Crystal & Case & Method & Remark & Result \\
\hline
gaseous AlMe2(NH3) & name: amminedimethylaluminium & ωB97M-V without VV10//ωB97X-D3(BJ) & - & electric dipole moment 4.76 D \\
gaseous Mo(EtCp)H2 & name: (ethylcyclopentadienyl)dihydridomolybdenum & ωB97M-V without VV10//ωB97X-D3(BJ) & - & electric dipole moment 3.65 D \\
gaseous GeClI3 & name: chlorotriiodogermane & ωB97M-V without VV10//ωB97X-D3(BJ) & - & electric dipole moment 0.82 D \\
an isolated pair of neutral Zr and Ta atoms & lowest electronic state found, positive if the Ta end is positive & scalar-relativistic r2SCAN & - & dipole at 0.8 Å internuclear separation -0.07 D; dipole at 0.9 Å internuclear separation -0.52 D; dipole at 1 Å internuclear separation -0.33 D; dipole at 1.1 Å internuclear separation -0.37 D; dipole at 1.2 Å internuclear separation -0.35 D; dipole at 1.3 Å internuclear separation -0.32 D \\
neutral Mn atom interacting with a neutral Nb atom in vacuum & lowest state found, a positive value means Nb is the positive end of the dipole & scalar-relativistic r2SCAN & - & dipole at 0.6 Å internuclear separation 1.65 D; dipole at 0.7 Å internuclear separation -0.80 D; dipole at 0.8 Å internuclear separation -0.44 D; dipole at 0.9 Å internuclear separation -0.04 D; dipole at 1 Å internuclear separation 0.17 D; dipole at 1.1 Å internuclear separation 0.32 D \\
gaseous IrCl(CO)2 & - & ωB97X-D3(BJ) & - & electric dipole moment 1.59 D \\
gaseous W(C6H6)(CO)3 & from the crystal with space group P21/m, 2 formula units per primitive cell & rev-vdW-DF2 & - & electric dipole moment 6.47 D; mean W–C bond distance 2.227 Å \\
gaseous SbMe2(SiMe3) & - & PBE0-D3(BJ) & - & electric dipole moment 1.15 D; HOMO level -6.03 eV; calculated HOMO–LUMO gap 5.71 eV; zero-point correction 482.8 kJ mol⁻¹; standard molar entropy at 298 K 492 J/(mol K); harmonic wavenumber of the strongest infrared band 859 cm⁻¹ \\
gaseous CdEt & - & PBE0-D3(BJ) & - & electric dipole moment 0.56 D; HOMO level -4.88 eV; calculated HOMO–LUMO gap 2.74 eV; zero-point correction 165.1 kJ mol⁻¹; standard molar entropy at 298 K 310 J/(mol K); harmonic wavenumber of the strongest infrared band 1089 cm⁻¹ \\
gaseous MoCp2(OMe) & name: bis(cyclopentadienyl)(methoxo)molybdenum & ωB97M-V without VV10//ωB97X-D3(BJ) & - & electric dipole moment 1.98 D \\
gaseous Zr(MeCp) & name: (methylcyclopentadienyl)zirconium & ωB97M-V without VV10//ωB97X-D3(BJ) & a ground state's spin is unsure & electric dipole moment 1.30 D \\
neutral Zn atom interacting with a neutral Br atom in vacuum & lowest state found, a positive value means Br is the positive end of the dipole & scalar-relativistic r2SCAN & - & dipole at 0.6 Å internuclear separation 1.32 D; dipole at 0.7 Å internuclear separation 0.72 D; dipole at 0.8 Å internuclear separation 0.92 D; dipole at 0.9 Å internuclear separation 1.38 D; dipole at 1 Å internuclear separation 1.37 D; dipole at 1.1 Å internuclear separation 1.19 D \\
gaseous Os(acac)3 & from the crystal with space group P21/c, 4 formula units per primitive cell, hypothetical packing copied from the Ru analogue, an ordered model of a disordered crystal & rev-vdW-DF2 & - & electric dipole moment 0.79 D; mean Os–O bond distance 2.010 Å \\
gaseous Ir(CH3O)Cl2 & - & ωB97X-D3(BJ) & a ground state's spin is unsure & electric dipole moment 3.28 D \\
gaseous AlMe2(OMe) & name: methoxodimethylaluminium & ωB97M-V without VV10//ωB97X-D3(BJ) & - & electric dipole moment 0.97 D \\
gaseous Hf(NMe2)4(PMe3) & - & PBE0-D3(BJ) & - & electric dipole moment 3.73 D; HOMO level -5.14 eV; calculated HOMO–LUMO gap 4.77 eV; zero-point correction 1151.7 kJ mol⁻¹; standard molar entropy at 298 K 763 J/(mol K); harmonic wavenumber of the strongest infrared band 2949 cm⁻¹ \\
neutral Li atom interacting with a neutral Ta atom in vacuum & lowest state found, a positive value means Ta is the positive end of the dipole & scalar-relativistic r2SCAN & - & dipole at 0.9 Å internuclear separation 1.91 D; dipole at 1 Å internuclear separation 1.68 D; dipole at 1.1 Å internuclear separation 1.33 D; dipole at 1.2 Å internuclear separation 0.91 D; dipole at 1.3 Å internuclear separation 0.45 D; dipole at 1.4 Å internuclear separation -0.01 D \\
gaseous HMe-amd & HMe-amd: N,N'-dimethylacetamidine & PBE0-D3(BJ) & - & μ 2.50 D; HOMO energy -6.17 eV; calculated HOMO-LUMO gap 5.91 eV; vibrational zero-point energy 372.7 kJ mol⁻¹; standard molar entropy at 298 K 360 J/(mol K) \\
neutral S atom interacting with a neutral Ca atom in vacuum & lowest state found, a positive value means Ca is the positive end of the dipole & scalar-relativistic r2SCAN & - & dipole at 0.15 Å internuclear separation -1.21 D; dipole at 0.2 Å internuclear separation -0.93 D; dipole at 0.25 Å internuclear separation -2.00 D; dipole at 0.3 Å internuclear separation -0.63 D; dipole at 0.35 Å internuclear separation 5.34 D; dipole at 0.4 Å internuclear separation 4.97 D \\
gaseous nBu & name: butyl radical & ωB97M-V without VV10//ωB97X-D3(BJ) & - & electric dipole moment 0.32 D \\
gaseous TaF4(OiPr) & name: tetrafluoro(isopropoxo)tantalum & ωB97M-V without VV10//ωB97X-D3(BJ) & - & electric dipole moment 4.78 D \\
gaseous Hf(N(CH3)2)I3 & - & ωB97X-D3(BJ) & - & electric dipole moment 3.38 D \\
gaseous InMe2(CH2tBu) & name: dimethyl(neopentyl)indium & ωB97M-V without VV10//ωB97X-D3(BJ) & - & electric dipole moment 0.25 D \\
gaseous Nb2Cl10 & from the crystal with space group P21/c, 2 formula units per primitive cell & rev-vdW-DF2 & - & electric dipole moment 0.00 D; harmonic frequency of the softest vibrational mode 39 cm⁻¹; mean Nb–Cl bond distance 2.386 Å \\